Computed values

[optB88-vdW//rev-vdW-DF2] the reaction AlCl3* → AlCl2* + Cl* on Al/Ni-terminated NiAl(110) precovered with 3.7 (Cp) per nm², 1.64 nm² cell (remark: the same calculation in rev-vdW-DF2 missed its lab check on clean surfaces' barriers; the saddle has no imaginary mode on a rigid slab; any barrier to entering the layer is left out): energy of the transition state relative to the gas-phase reactant = 0.00 eV
[ωB97X-D3(BJ)] the transition state of the gas-phase protolysis SnCl2 + PH3 → Sn(PH2)Cl + HCl, singlet path: magnitude of the imaginary frequency = 676 cm-1, total Hirshfeld charge on the first reactant's atoms = -0.07 e
[r2SCAN+rVV10] ferroelectric Pca2_1 HfO2(001) film sandwiched between Ti-terminated TiN(111) electrodes under short-circuit conditions, 8 cation planes thick, rock-salt TiN strained to fit the film, abrupt single-domain model, polarization counted from cubic fluorite, with 1/2 O added and 1/2 H added for each outermost cation at its top interface, polarized away from the top interface (remark: not checked against measurements): out-of-plane electric field in the film (negative if it opposes the polarization) = 0.9 MV/cm
[r2SCAN ΔSCF] cubic Sc2O3 in Ia-3, Mg on Sc's site next to a vacancy of O, charge -1, on the Sc site with 6 O at 2.12 Å, atom: Sc with 5 O at 2.07 to 2.17 Å, 2.1 Å from the defect (remark: such values missed their lab check, which had only other elements): core-level Sc 2p binding-energy shift (relative to the same site in the perfect crystal) = -1.67 eV, core-level Sc 2p binding-energy shift (relative to the mean over Sc's sites in the perfect crystal) = -1.69 eV, initial-state part of the Sc 2p shift (relative to the same site in the perfect crystal) = -0.66 eV, final-state (screening) part of the Sc 2p shift (relative to the same site in the perfect crystal) = -1.01 eV
[optB86b-vdW on r2SCAN geometries] HfC (hafnium carbide) in Fm-3m, gold diffusion via vacancies, on C's site, paired with a vacancy of C (remark: the same calculation in r2SCAN missed its lab check): activation energy of diffusion at a fixed vacancy concentration = 3.74 eV
[ωB97M-V/SMD//B3LYP-D4 with no outer waters] aqueous [Hf(C2H4NO2)(OH)(H2O)4]²⁺, pentagonal bipyramidal, singlet, ligand bound by 1 O on N and 1 carbonyl O, protonated at amide N; ligand, in any protonation state: acetohydroxamate: Wiberg bond order from Hf to the ligand's O on N = 0.61, Wiberg bond order from Hf to the ligand's carbonyl O = 0.49, Wiberg bond order from Hf to hydroxide = 1.05, lowest Wiberg bond order from Hf to water = 0.34, highest Wiberg bond order from Hf to water = 0.39
[rev-vdW-DF2] splitting of surface-bound Ta(CH3)3Cl2 into adsorbed Ta(CH3)3Cl and one chlorine adatom on the silicon-terminated (10-12) face of TaSi2 precovered with 6.5 iodine atoms per square nanometer, 1.53 nm² cell (remark: this method missed its lab check on clean surfaces' barriers; the saddle has no imaginary mode on a rigid slab; the surface itself rearranges; the layer rearranges into a higher form than its reference, and a lower one may exist; the search may have missed a lower arrangement of the layer; the saddle is mainly another motion than the bond's breaking; it binds differently on the clean surface): energy of the transition state less that on the clean surface, both relative to the gas = 2.30 eV
[r2SCAN] Mo2N (dimolybdenum nitride) in I41/amd, interstitial gallium diffusion: Bader charge of Ga (in the lowest state) = -0.40 e, magnetic moment of Ga (in the lowest state) = 0 μB, relaxation volume (in the lowest state) = 17.0 Å³, shortest Ga-Mo distance (in the lowest state) = 2.33 Å, shortest Ga-N distance (in the lowest state) = 2.87 Å